PBEsol+SOC + Landauer transport predicts that the (31-42) twinning boundary in Os (hcp) (remark: the same calculation in r2SCAN missed its lab check) has a RA of 1.38 fΩ m², a mean electron reflection probability of 62.3 % and a Landauer conductance per unit area of 0.4511 ×10¹⁵ S/m².
r²SCAN + Landauer transport predicts that the (10-12)[1-210] symmetric tilt grain boundary in AlB2-type TiB2 (remark: this method missed its lab check on pure metals' clean boundaries) has a RA of 3.41 fΩ m², a mean electron reflection probability of 51.7 % and a Landauer conductance per unit area of 0.1519 ×10¹⁵ S/m².
r²SCAN + Landauer transport gives the fcc Cu(111) / ~10 Å melt-quenched Ta2N / fcc Cu(111) junction (most stable of 3 small realizations, stack listed from the bottom, parallel close-packed rows, two leads twin-related) (remark: this method missed its lab check on sharp joins of pure metals; a learned potential made the glass) a RA of 2.77 fΩ m², a mean electron reflection probability of 75.6 % and a Landauer conductance per unit area of 0.2725 ×10¹⁵ S/m².
LAK + Landauer transport predicts that the Si-terminated fluorite NiSi2(111) / about 10 Å of melt-quenched TiN / Si-terminated fluorite NiSi2(111) junction (most stable of 3 small realizations, stack listed from the bottom, parallel close-packed rows, two leads twin-related) (remark: the same calculation in r2SCAN missed its lab check on sharp joins of pure metals; a learned potential made the glass) has a RA of 9.97 fΩ m², a mean electron reflection probability of 84.5 % and a Landauer conductance per unit area of 0.08471 ×10¹⁵ S/m².